formula & symmetry & case & method & remark & result \\
\hline
amorphous multicomponent oxide with In, Ga and Zn cations in a mole ratio of 1:3:2 & - & O atom (bonded to 2 In and 1 Ga; 2.99 Å from the defect) at interstitial H (charge -1; as a hydroxyl; nearest metals Ga at 2.4 Å, Ga at 2.5 Å, Ga at 2.5 Å, Ga at 2.7 Å and In at 3.3 Å) & HSE06 on r²SCAN geometries & such values missed their lab check; a learned potential made the glass; it may ionize in a larger cell; metals trap two of the electrons, and in HSE06 such forms are almost never as stable as charge +1; the sign means little, as η is near 1 & oxygen-17 quadrupolar coupling C_Q 5.14 MHz \\
single Ru adatom on the Zn(0001) surface & - & - & r²SCAN+rVV10 & this method missed its lab check on metal adatoms; the adatom is partly embedded, or the surface buckles under it & adsorption energy relative to the free atom (negative = bound) -3.793 eV \\
amorphous multicomponent oxide with In, Ga and Zn cations in a mole ratio of 4:1:1 & - & O atom (bonded to 3 In and 1 Zn; 3.09 Å from the defect) at interstitial H (charge -1; as H on metal; nearest metals Zn at 1.6 Å, In at 1.8 Å, In at 3.0 Å, Ga at 3.2 Å and In at 3.2 Å) & HSE06 on r²SCAN geometries & such values missed their lab check; a learned potential made the glass; usually not the lowest form at this charge & oxygen-17 quadrupolar coupling C_Q 4.58 MHz \\
gas-phase dissociative electron attachment e⁻ + ZnCpCl → ZnCp + Cl⁻ & - & - & B2GP-PLYP-D3(BJ)//ωB97X-D3(BJ) & not checked against measurements & 0 K thermochemical threshold energy 0.78 eV \\
the gas-phase insertion SiCl4 + SiH2 → SiH2ClSiCl3 & - & - & ωB97X-D3(BJ) & - & ΔS_r(T = 298 K, P = 1 bar) -133.2 J/(mol K); ΣZPE(products) − ΣZPE(reactants) 16.0 kJ mol⁻¹ \\
InGaZnO4 (amorphous) & - & Ga atom (with a share of the trapped electrons; neighbours O at 1.86, 1.88 and 1.97 Å; nearest metal Zn at 2.32 Å; 2.62 Å from the defect) at an O vacancy holding one H (charge -1; as H on metal; the missing O was bonded to 1 Ga and 2 Zn; nearest metals Zn at 1.9 Å, Ga at 2.0 Å, Zn at 2.1 Å, Ga at 2.6 Å and Zn at 2.9 Å) & HSE06 ΔSCF on r²SCAN geometries & not checked against measurements; a learned potential made the glass; metals trap two of the electrons, and in HSE06 such forms are almost never as stable as charge +1; includes a lasting rearrangement of the glass; without the cell's charged background, about 0.2 eV higher per unit of positive charge & Ga 2p XPS binding energy shift vs. the mean over Ga atoms in the defect-free film -0.45 eV \\
the gas-phase protolysis Ni(acac)2 + N2H4 → Ni(NH2NH)(acac) + Hacac & - & Hacac: acetylacetone (enol), acac: acetylacetonate & collision-limit rate theory on ωB97M-V//ωB97X-D3(BJ) (ωB97X-V for some structures) & this method missed its lab check on rates; no saddle was found, and the real rate may be far lower; a ground state's spin is unsure; needs a change of spin, so may be far slower & upper limit on log10 of the high-pressure limiting rate coefficient in cm³ molecule⁻¹ s⁻¹ for the triplet channel at 100 °C -20.4; upper limit on log10 of the high-pressure limiting rate coefficient in cm³ molecule⁻¹ s⁻¹ for the triplet channel at 200 °C -18.0; upper limit on log10 of the high-pressure limiting rate coefficient in cm³ molecule⁻¹ s⁻¹ for the triplet channel at 300 °C -16.4; upper limit on log10 of the high-pressure limiting rate coefficient in cm³ molecule⁻¹ s⁻¹ for the triplet channel at 400 °C -15.3 \\
decomposition of surface-bound MoO2I to surface-bound MoO2 and iodine adatom on Mo(110) & - & - & optB88-vdW//rev-vdW-DF2 & the same calculation in rev-vdW-DF2 missed its lab check; a bond is so stretched that an adsorbate may be little more than its pieces & forward barrier E_a,fwd, referenced to the adsorbed reactant 0.08 eV \\
monoclinic InAl7N8 & Cm, No. 8 & Ru substitutional on In, an ordered alloy & r²SCAN with HSE06 band edges & less sure for a partly filled d or f shell; a charge may not be stable; the host's gap may be too narrow & ε(-/2-) − E_v 4.29 eV; E_c − ε(-/2-) 0.24 eV \\
otherwise H-covered Si(001)-2×1 & - & reaction F* + H* → HF(g) (recombinative desorption) at the two atoms of one dimer (Si-F and Si-H), 2.36 nm² cell & HSE06-D3(BJ)//r²SCAN+rVV10 with a ωB97M-V cluster correction & not checked against measurements & energy of reaction including desorption of the gaseous product 3.26 eV; reaction energy (to the adsorbed products, before desorption) 3.00 eV; gaseous product desorption energy 0.26 eV \\
first transition state in the aqueous cleavage of the Si-C bond of Si(OH)3-CH2Cl (a cluster model of a low-k film, as made or after a plasma) by water & - & 3 further explicit waters, in pure water, associative path; at this point: Si-O forms & ωB97M-V/SMD//B3LYP-D4 & - & Wiberg index of the scissile Si–C bond to the leaving group 0.74; IAO charge on the central Si atom 1.80 e; charge of the departing C atom in the intrinsic atomic orbital basis -0.69 e; WBI of the forming Si–O bond 0.20 \\
octafluorocyclobutane adsorbed on bare Pt(111) & - & coverage 0.94 per nm², intact & r²SCAN+rVV10 & - & surface distortion energy 0.00 eV; adsorbate deformation energy 0.01 eV; interaction energy of adsorbate and substrate frozen in their adsorbed geometries -0.49 eV; ΔE_c,nl on adsorption (nonlocal dispersion term) -0.39 eV \\
coherent rutile TiO2/HfO2 multilayer with periodic (101) stacking & - & 1 and 1 cation planes in turn, stress-free, space group Pc, the ideal rutile cell's axes & PBEsol on r²SCAN+rVV10 geometries & not checked against measurements & mean Born dynamical charge of titanium in the a direction 5.62 e; average Born effective charge of Ti along the b axis 5.86 e; average c-axis Born charge of titanium 6.38 e; mean Born dynamical charge of hafnium in the a direction 5.37 e; average Born effective charge of Hf along the b axis 5.53 e; average c-axis Born charge of hafnium 6.94 e \\
dissociative electron ionisation of an isolated SnCl(NH2) molecule into SnCl⁺, neutral NH2 and 2 outgoing electrons & - & - & CCSD(T)//ωB97X-D3(BJ) & not checked against measurements & 0 K thermochemical threshold energy 10.44 eV \\
the Σ13 (431)[-111] symmetric tilt grain boundary in L12 Al3Sc & - & - & DFT (r2SCAN) & not checked against measurements & γ_GB 1.148 J/m2; excess volume per unit area 0.48 angstrom \\
gaseous CH2FCH2⁻ & - & singlet, in loosely held pieces, anion of: 2-fluoroethyl radical & ωB97X-D3(BJ) & - & Hirshfeld atomic charge of F -0.76 e \\
La,Ge-codoped m-HfO2 (P21/c), 12.5% La and 6.25% Ge per cation site, compensating V_O on 3.12% of O sites & - & stress-free, one quasi-random Hf26La4Ge2O62 cell & DFT (PBEsol) & not checked against measurements; the polar phase is strongly distorted; the monoclinic phase is strongly distorted & total energy difference with respect to the polar Pca2_1 polymorph -6.8 meV per formula unit \\
monoclinic hafnium dioxide & P2_1/c, No. 14 & O vacancy defect, charge +1, spin 1/2, on the O site with 3 Hf at a mean 2.08 Å, about C1 symmetry, nucleus: Hf with 6 O at 2.03 to 2.22 Å, 3.44 Å from the atom with the most spin & hybrid DFT (HSE06) & hardly checked against measurements for such a metal; the orbital term is left out, and may be large; the isotropic part lacks core polarization & Hf-177 isotropic HFCC 60.7 MHz; dipolar ¹⁷⁷Hf hyperfine coupling constant T (A∥ = a_iso + 2T) 8.93 MHz \\
Ru(0001)-(2×2) with 0.25 ML of O in hcp sites & - & surface O atom (bonded to Ru, and to Si of the adsorbate; 0.8 Å above the adsorbate-free surface's top heavy atom) beside reacted SiH2(NMe2)2 (split into C4H12N2Si (on O and Ru) and 2 × H (on Ru)), coverage 0.99 per nm² & r²SCAN+rVV10 & other products may be lower & O–Ru bond length 2.02 angstrom; length of the O-Si bond to the adsorbed species 1.62 angstrom \\
trigonal ditantalum carbide & P-3m1, No. 164 & W diffusion by exchange with a vacancy, on Ta's site, paired with a vacancy of Ta & DFT (r2SCAN) & - & tungsten Bader net charge in the minimum-energy state 0.51 e; μ(W) in the lowest-energy state 0.0 μB; ground-state relaxation volume -5.1 Å^3; d_min(W-C) in the lowest-energy configuration 2.10 angstrom \\
amorphous multicomponent oxide with In, Ga and Zn cations in a mole ratio of 2:3:1 & - & O atom (bonded to 2 In and 2 Zn; 3.80 Å from the defect) at an O vacancy (charge +2; the missing O was bonded to 2 In, 1 Ga and 1 Zn; nearest metals Ga at 1.7 Å, Zn at 2.1 Å, In at 2.4 Å, In at 2.5 Å and In at 3.5 Å) & LAK on r²SCAN geometries & such values missed their lab check; a learned potential made the glass; includes a lasting rearrangement of the glass & oxygen-17 quadrupolar coupling C_Q -1.66 MHz \\
the gas-phase reaction HfCl3(NHEt) → HfCl3(NH2) + C2H4 & - & - & PBE0-D3(BJ) & - & magnitude of the imaginary frequency at the transition state 1892 1/cm; C-H distance of the breaking bond at the TS 1.318 angstrom; N-C distance of the breaking bond at the TS 2.167 angstrom; N-H distance of the forming bond at the TS 1.473 angstrom \\
gaseous OsH⁻ & - & anion of: osmium monohydride & ωB97M-V//ωB97X-D3(BJ) & a ground state's spin is unsure & multiplicity of the electronic ground state 3 \\
reaction W((CH3)3CN)2(N(CH3)2)2* + O* → W((CH3)3CN)2(CH3NCH2)(N(CH3)2)* + OH* on W(110) & - & - & optB88-vdW//rev-vdW-DF2 & the same calculation in rev-vdW-DF2 missed its lab check & activation energy E_a (reference: reactants adsorbed separately) 1.79 eV \\